Computed values

compound, symmetry, functional, result
Zr₃Ni₄As₄, Pm, DFT-r2SCAN, "electrons per atom (filled shells, Zr 4d) 3.2; band centre from the Fermi level (filled shells, Zr 4d) -3.03 eV; electrons per atom (filled shells, Ni 3d) 8.9; band centre from the Fermi level (filled shells, Ni 3d) -2.25 eV; electrons per atom (filled shells, As 4s) 1.5; band centre from the Fermi level (filled shells, As 4s) -12.18 eV"
boyleite (ZnSO₄·4H₂O), -, r2SCAN+rVV10, "electrons per atom (filled shells, Zn 3d) 10; band centre from the valence band top (filled shells, Zn 3d) -3.31 eV; electrons per atom (filled shells, H 1s) 0.4; band centre from the valence band top (filled shells, H 1s) -6.88 eV; electrons per atom (filled shells, S 3p) 1.2; band centre from the valence band top (filled shells, S 3p) -5.92 eV"